Compound & Space group & Theory & E$_{mix}$ (ref. MnFe$_2$Sn$_3$ and MnFe$_2$Al$_3$, both Cmmm) [meV per atom] & ν$_{VRH}$ & Longitudinal sound velocity v$_l$ (polycrystalline) [km s⁻¹] & Transverse wave speed c$_T$ in a polycrystalline solid [km s⁻¹] & Debye temperature from elastic constants [K] \\
\hline
Mn$_2$Fe$_4$Al$_5$Sn & Imm2 & DFT-PBEsol & 0.805 & 0.277 & 5.968 & 3.315 & 445.5 \\